Computed values

HSE06 on r²SCAN geometries gives an O atom (bonded to 1 In, 1 Ga and 1 Zn; 3.97 Å from the defect) at an O vacancy holding one H (charge -1; as H on metal; the missing O was bonded to 2 In and 1 Zn; nearest metals In at 1.8 Å, In at 1.8 Å, Zn at 2.0 Å, Ga at 3.0 Å and Ga at 3.4 Å) in InGaZnO4 (amorphous, quench rate = 3 K/ps) (remark: such values missed their lab check; a learned potential made the glass; metals trap two of the electrons, and in HSE06 such forms are almost never as stable as charge +1) a ¹⁷O C_Q of 4.98 MHz.